{"formula": "V_O with 2 N substituted for 2 adjacent O near the amorphous SiO2/amorphous InGaZnO4 interface (model 2)", "case": "1.3 Å into the a-InGaZnO4 from interface 2", "xc": "HSE", "remark": "one site in one model; a nearby site is lower; a lower state of another sort isn't counted; the defect moves or rebonds away from this site; includes a wider rearrangement of the stack; an unsure charge correction; this method missed its lab check", "+3/0 trap level above the valence band edge of amorphous InGaZnO4 [eV]": 1.52}
{"formula": "a-Si2N2O (1.7 NH2 nm⁻², 3.4 OH nm⁻², 3.4 NH nm⁻²)", "case": "etch step (*O)SiF3 + HF(g) → *OH + SiF4(g) (HF breaking the last Si-O back bond; once the site has reacted with 2 HF; the site also has a dative bond to *NH2), at the Si that starts bonded to F at 1.64, F at 1.64, F at 1.67, N at 1.75 and O at 1.77 Å, whose 1.77 Å bond breaks, 1.18 nm² cell", "xc": "r²SCAN+rVV10", "remark": "this method missed its lab check on barriers; a higher saddle may lie on the way; its edge-sharing tetrahedra may be unusually reactive; one patch of a glass that a learned potential made; one site of one small amorphous model; other bonds change too; the reference surface relaxed to a lower form; the saddle covers only a later part of the step; the saddle covers only part of the step; the surface is metastable, as it has a lower form", "reverse barrier height measured from the adsorbed product state [eV]": 1.61}
{"formula": "monoclinic HfO2", "sg": "P21/c", "case": "vacancy of O next to a vacancy of O, charge -3, spin 1/2, on the O site with 4 Hf at a mean 2.20 Å and the O site with 4 Hf at a mean 2.20 Å, about Ci symmetry, nucleus: O with 3 Hf at 2.03 to 2.12 Å, 5.14 Å from the atom with the most spin, mean of 2 alike", "xc": "r²SCAN on HSE06 geometries", "remark": "in a test radical the isotropic part was over 25% off the all-electron value", "¹⁷O A_iso [MHz]": -3.07, "anisotropic part b of the ¹⁷O hyperfine interaction (A∥ = a_iso + 2b) [MHz]": -0.65}
{"formula": "InGaZnO4 (amorphous, low density, 5.24 g/cm³)", "case": "24 Zn atoms, undefected host, quenched structure no. 8", "xc": "r²SCAN", "remark": "such values missed their lab check; a learned potential made the glass", "⁶⁷Zn C_Q magnitude averaged over all sites [MHz]": 26.1, "mean absolute ⁶⁷Zn C_Q of the 22 ZnO4 sites [MHz]": 23.6}
{"formula": "Ge3≡Ge• dangling bond near the GeO2/Ge(001) interface", "case": "depth in Ge = 0.8 Å, relative to interface 1", "xc": "HISS", "remark": "one site in one model; one charge is only metastable; the same calculation in HSE06 failed its lab check on Si and SiC", "Fermi energy relative to the Ge VBM at which charge states +1 and 0 are equally stable [eV]": -0.30}
{"formula": "pristine Mo(110)", "case": "reaction SiMe2(nOct)(NMe2) → C12H28NSi* + H* (by C-H scission; SiMe2(nOct)(NMe2) = (dimethylamino)dimethyl(octyl)silane), in-plane cell area 1.54 nm²", "xc": "optB88-vdW//r²SCAN+rVV10", "remark": "not checked against measurements", "energy of the adsorbed products relative to the separated reactants, with surface annealing [eV]": -2.58}
{"formula": "amorphous indium zinc oxide with an atomic In:Zn ratio of 1:3", "case": "O atom (bonded to 4 Zn; 3.76 Å from the defect) at interstitial H (charge -1; as a hydroxyl; nearest metals Zn at 2.2 Å, Zn at 2.3 Å, Zn at 2.4 Å, Zn at 2.6 Å and In at 2.8 Å)", "xc": "r²SCAN", "remark": "not checked against measurements; a learned potential made the glass; it may ionize in a larger cell; metals trap two of the electrons, and in HSE06 such forms are almost never as stable as charge +1; without the cell's charged background, about 0.2 eV higher per unit of positive charge; with the core hole its sign may differ", "O 1s binding energy shift in the initial-state approximation, relative to the O mean in the pristine film [eV]": 0.09, "O 1s BE shift (initial state only, same atom, defective minus pristine) [eV]": -0.08}
{"formula": "Si (elemental silicon)", "sg": "Fd-3m, cubic", "case": "constant hydrostatic P = 4 GPa, tension ∥ [100], other σij relaxed, σ and ε referenced to the state under P alone", "xc": "r²SCAN", "tensile stress (true) at 15% extension [GPa]": 22.9, "tensile stress (true) at 17.5% extension [GPa]": 26.4, "tensile stress (true) at 20% extension [GPa]": 29.5, "tensile stress (true) at 22.5% extension [GPa]": 31.7, "tensile stress (true) at 25% extension [GPa]": 32.7, "tensile stress (true) at 27.5% extension [GPa]": 32.1}
{"formula": "Ruddlesden-Popper Sr2TiO4", "case": "(001) film at -2% biaxial strain, space group I4/mmm, the ideal Ruddlesden-Popper cell's axes a ≤ b", "xc": "PBEsol on r²SCAN+rVV10 geometries", "remark": "not checked against measurements", "mean Born effective charge Z*aa of Sr [e]": 2.40, "average Z*bb(Sr) [e]": 2.40, "mean Born effective charge Z*cc of Sr [e]": 2.68, "mean Born effective charge Z*aa of Ti [e]": 7.26, "average Z*bb(Ti) [e]": 7.26, "mean Born effective charge Z*cc of Ti [e]": 4.94}
{"formula": "bond scission in Ta(NH3)F* to give TaF* and NH3* on the N-terminated ε-TaN(10-11) slab", "xc": "r²SCAN+rVV10//rev-vdW-DF2", "remark": "this method puts whole depositions too far uphill", "ΔEr (each adsorbed species calculated separately) [eV]": -0.37}
{"formula": "gaseous WCl5(SMe)", "case": "name: pentachloro(methanethiolato)tungsten", "xc": "binary-encounter-Bethe (BEB) theory on Hartree-Fock orbitals with an ωB97M-V threshold", "remark": "not checked against measurements; Hartree-Fock's electronic state may differ from DFT's", "rate coefficient for ionization by electron impact (Maxwell–Boltzmann distribution, k_BT_e = 2 eV) [m³/s]": 4.5e-16, "rate coefficient for ionization by electron impact (Maxwell–Boltzmann distribution, k_BT_e = 3 eV) [m³/s]": 4.1e-15, "rate coefficient for ionization by electron impact (Maxwell–Boltzmann distribution, k_BT_e = 5 eV) [m³/s]": 3e-14, "rate coefficient for ionization by electron impact (Maxwell–Boltzmann distribution, k_BT_e = 10 eV) [m³/s]": 1.7e-13}
{"formula": "Zn-Zr co-doped wurtzite AlN with 25% Zn and 25% Zr on the cation sites", "case": "zero pressure, one Al24Zn12Zr12N48 SQS", "xc": "GGA-PBEsol", "piezoelectrically stiffened longitudinal sound velocity along the c axis [km/s]": 7.14}
{"formula": "Al(Me-amd)(CH3)2 adsorbed on Al/Rh-terminated RhAl(110)", "case": "Me-amd: N,N'-dimethylacetamidinate", "xc": "rev-vdW-DF2", "change in zero-point vibrational energy (ZPVE) upon adsorption [eV]": 0.06, "Bader charge on the adsorbate (net) [e]": -0.09, "ΔΦ (after minus before adsorption) at one adsorbate per 1.01 nm² [eV]": -1.13, "highest-frequency harmonic mode of the adsorbate [1/cm]": 3064}
{"formula": "beta-trisilicon tetranitride", "case": "V_{N}-Mg_{Si}, q = -1, N site (3 × Si, 1.73 Å)", "xc": "r²SCAN", "remark": "the vacancy's electrons may be shared out unevenly", "average partial charge from Bader analysis of 2 silicon atoms 2.2 Å away from the defect center [e]": 2.25, "q_Bader(N) for one atom 2.3 Å from the defect center [e]": -2.27, "average partial charge from Bader analysis of 2 nitrogen atoms 2.4 Å away from the defect center [e]": -2.29, "q_Bader(N) for one atom 2.6 Å from the defect center [e]": -2.30, "average partial charge from Bader analysis of 2 nitrogen atoms 3.0 Å away from the defect center [e]": -2.32, "average partial charge from Bader analysis of 2 silicon atoms 3.1 Å away from the defect center [e]": 3.09}
{"formula": "isolated neutral Zr–Bi diatomic system", "case": "ΔE = E_pair − ΣE_atom, lowest electronic state identified", "xc": "scalar-relativistic CCSD(T)", "remark": "not checked against measurements; lacks spin-orbit coupling, which matters here; less sure, as one determinant describes the pair poorly", "interaction energy ΔE_int at 1.8 Å [eV]": 12.50, "interaction energy ΔE_int at 2.2 Å [eV]": 0.037}
{"formula": "gas-phase dissociative electron attachment e⁻ + ZnMePh → ZnPh⁻ + CH3", "xc": "PBE0-D3(BJ)//ωB97X-D3(BJ)", "remark": "not checked against measurements", "thermodynamic energy threshold E_thr at 0 K [eV]": 1.95}
{"formula": "freestanding (11-20)-oriented film of wurtzite GaN (P63mc, 7 cation layers thick)", "case": "nothing adsorbed on either face", "xc": "r²SCAN+rVV10", "remark": "not checked against measurements", "average net cation charge from Bader analysis in cation layer 1 from the surface, mean of both surfaces [e]": 1.52, "average net cation charge from Bader analysis in cation layer 2 from the surface, mean of both surfaces [e]": 1.62, "average net cation charge from Bader analysis in cation layer 3 from the surface, mean of both surfaces [e]": 1.61, "average net cation charge from Bader analysis in cation layer 4 from the surface, mean of both surfaces [e]": 1.62}
{"formula": "Mg-Hf co-doped wurtzite Al0.75Sc0.25N with 8.33% Mg and 8.33% Hf on the cation sites", "case": "zero pressure, one Al28Sc12Hf4Mg4N48 SQS", "xc": "HSE", "remark": "the same calculation in r2SCAN+rVV10 missed its lab check", "εxx^∞ (x ⊥ c)": 4.79, "high-frequency dielectric constant parallel to the c axis": 5.06}
{"formula": "bixbyite diindium trioxide", "sg": "Ia-3, cubic", "case": "Si_{In}-N_{O}, charge +1, spin 1/2, on the In site with 6 O at a mean 2.19 Å, about C1 symmetry, nucleus: N with 3 In at 2.08 to 2.14 Å, part of the defect and with the most spin", "xc": "DD-PBE0 on HSE06 geometries", "remark": "this charge is never the stable one", "a_iso(¹⁴N) [MHz]": 29.8, "¹⁴N anisotropic hyperfine constant b (A∥ = a + 2b) [MHz]": 40.3, "quadrupolar coupling constant CQ for nitrogen-14 [MHz]": 4.35, "net unpaired spin inside the atomic Voronoi polyhedron [electrons]": 0.908}
{"formula": "gas-phase dissociative electron attachment e⁻ + CrCp2 → CrCp⁻ + Cp", "xc": "B2GP-PLYP-D3(BJ)//ωB97X-D3(BJ)", "remark": "not checked against measurements", "thermodynamic energy threshold E_thr at 0 K [eV]": 3.09}
{"formula": "Ir(111), with a quarter layer of O in fcc hollows (2×2)", "case": "N atom (bonded to 2 C and Hf; one of 2 alike) of intact adsorbed Hf(NMe2)4, coverage 0.98 per nm²", "xc": "RPBE ΔSCF on r²SCAN+rVV10 geometries", "remark": "not checked against measurements", "chemical shift of the nitrogen 1s binding energy relative to N with 2 C and one Hf as neighbours in TDMAH vapour, with the surface's pre-adsorption work function added [eV]": 0.04}
{"formula": "bare RuAl(110)", "case": "C atom (bonded to O and W; one of 3 alike) of intact adsorbed W(CO)6, coverage 1.00 per nm²", "xc": "r²SCAN ΔSCF on r²SCAN+rVV10 geometries", "remark": "its lab check passed, but had no case like this; at best metastable, as a reacted form is lower", "C 1s binding energy (referenced to the Fermi level, calibrated to one measured line) [eV]": 285.89}
{"formula": "perovskite phase of CaZrO3", "case": "pseudomorphic (001) layer, equibiaxial strain +2%, crystal symmetry P21/m, pseudocubic axis convention a ≤ b", "xc": "LDA", "remark": "the same calculation in r2SCAN+rVV10 missed its lab check; r2SCAN+rVV10 missed a lab check of how strain shifts anatase's soft mode", "soft-mode frequency along the a axis [1/cm]": 111, "soft TO mode frequency for E ∥ b [1/cm]": 55, "soft-mode frequency ωs in the c direction [1/cm]": 166, "a-axis soft-mode contribution normalized to the a-axis ionic dielectric constant": 0.35, "relative weight of the soft mode in the phonon part of the permittivity (E ∥ b)": 0.84, "soft-mode fraction of the ionic dielectric constant along c": 0.11}
{"formula": "reaction Ta(CH3)3Cl2(g) + 6 SiH3Cl(g) → TaSi2(s) + 3 SiH2Cl2(g) + SiCl2(g) + 9/2 H2(g) + 3 CH4(g)", "xc": "r²SCAN+rVV10//rev-vdW-DF2", "remark": "this method missed its lab check, putting depositions too far uphill", "ΔEel for the reaction [eV]": -2.75, "ΔrG at 200 °C, pi = 1 bar for every gas [eV]": -4.84, "ΔrG at 300 °C, pi = 1 bar for every gas [eV]": -5.28, "ΔrG at 400 °C, pi = 1 bar for every gas [eV]": -5.72}